Q: What does PBE give for an atomically thin sheet of PtSe2 (platinum(IV) selenide) (strained -1% along both in-plane axes)?
A: The minimum optical phonon frequency ω_min at the Γ point (imaginary modes negative) is 171.4 cm^-1.